With DFT (LDA), we obtain for monoclinic Cd₂ZnHgS₄ (space group No. 6) (superlattice with 1/1 periodicity) (remark: doubtful: it includes the strain energy of another functional's geometry) a ΔEf of -0.60 eV/atom.